DFT results

With HSE06, we obtain for a substitutional P impurity at the Si site (P_{Si}) in beta-Si3N4 (defect charge -2, electron spin 1/2, point symmetry ~C1) (remark: this charge is never the stable one) a total spin population on the N atoms of 0.32 electrons, a total spin population on the P atoms of 0.57 electrons and a total spin population on the Si atoms of 0.11 electrons.

With r²SCAN on HSE06 geometries, we obtain for the O–vacancy complex (O_{N}–v_{N}) in sinoite (Si2N2O) (defect charge -1, electron spin 1/2, point symmetry ~C1) a total spin population on the N atoms of 0.20 electrons, a total spin population on the O atoms of 0.11 electrons and a total spin population on the Si atoms of 0.69 electrons.